Formula  Case  Method  Remark  Reaction energy (each species adsorbed separately) [eV]
reaction OH* → H* + O* on Si-terminated tetragonal MoSi2(112) precovered with 14.5 O per nm²  1.24 nm² of surface per periodic cell  rev-vdW-DF2  not checked against measurements; the surface itself rearranges; the layer rearranges into a lower form than its reference; the layer has a lower arrangement that the search missed; may include a further rebuilding of the surface  -0.39
elementary step HCOO* + * → CO2* + H* on Ru(10-11)  -  RPBE//rev-vdW-DF2  not checked against measurements  0.30